We ran r²SCAN+rVV10 on wurtzite mercury(II) telluride and found that its g(EF) is 0.004 per eV per atom.

When monoclinic Ca2Pt3Al9 (#15) is calculated with r2SCAN, the g(EF) is 0.16 per eV per atom.

We ran r2SCAN on monoclinic Ba2AgZn6Ga (#12) and found that its g(EF) is 0.45 per eV per atom.

When Hf2CoGe (Amm2) is calculated with r2SCAN, the g(EF) is 0.51 per eV per atom.

When cubic TiVMoAl (#216) is calculated with r2SCAN, the g(EF) is 0.37 per eV per atom.

We ran r2SCAN on GdNiSi2 (Cmcm) and found that its g(EF) is 0.35 per eV per atom.

When cubic Ba4BiSn3O12 (#229) is calculated with r2SCAN, the g(EF) is 0.14 per eV per atom.

We ran r2SCAN on hexagonal Sc2MnCo3 (#194) and found that its g(EF) is 0.65 per eV per atom.

We ran r2SCAN on tetragonal Ti2NiIrCu2Ga2 (#115) and found that its g(EF) is 0.62 per eV per atom.

We ran r²SCAN+rVV10 on monoclinic Ba3Ge2N2 (#11) and found that its g(EF) is 0.20 per eV per atom.

We ran r2SCAN on orthorhombic Ca2InGe (#38) and found that its g(EF) is 0.23 per eV per atom.

We ran r²SCAN+rVV10 on triclinic Y10B2Br15 (#2) and found that its g(EF) is 0.31 per eV per atom.

When orthorhombic Tl2BaIrO6 (#31) is calculated with r2SCAN, the g(EF) is 0.20 per eV per atom.

We ran r2SCAN on Sr2YIn3 (Cmmm) and found that its g(EF) is 0.49 per eV per atom.

When Ba2Sc2Bi2P (I4/mmm) is calculated with r²SCAN+rVV10, the g(EF) is 0.84 per eV per atom.

When monoclinic Ag7SeS3 (#8) is calculated with r2SCAN, the g(EF) is 0.35 per eV per atom.

We ran r2SCAN on cubic Sc7Sn (#225) and found that its g(EF) is 0.71 per eV per atom.

When cubic InAlSn (#216) is calculated with r2SCAN, the g(EF) is 0.21 per eV per atom.

When YCu2GaGe (P4/nmm) is calculated with r2SCAN, the g(EF) is 0.30 per eV per atom.

We ran r2SCAN on tetragonal La2Ni3CuGe4 (#115) and found that its g(EF) is 0.48 per eV per atom.

When V4CrAl (C2/m) is calculated with r2SCAN, the g(EF) is 0.72 per eV per atom.

We ran r2SCAN on orthorhombic Ca5IrAu2 (#55) and found that its g(EF) is 0.38 per eV per atom.

When WFe2 (P63/mmc) is calculated with r2SCAN, the g(EF) is 0.66 per eV per atom.

When rhombohedral Ba3Y3MgSe8 (#166) is calculated with r²SCAN+rVV10, the g(EF) is 0.21 per eV per atom.